Computed values

1. RbAu (space group P-6m2, hexagonal): PBEsol calculated energy band gap 1.82 eV
2. Hf2CSi (space group Pmn2_1, orthorhombic): PBEsol calculated energy band gap 0.00 eV
3. SrNi2In3 (space group P6/mmm, hexagonal): HSE06 near-Fermi-level density of states (DOS, window half-width ≈ 0.2 eV) 0.490 states/eV per atom
4. HgScOSe (space group C2/m, monoclinic): TM enthalpy of formation -1.87 eV atom⁻¹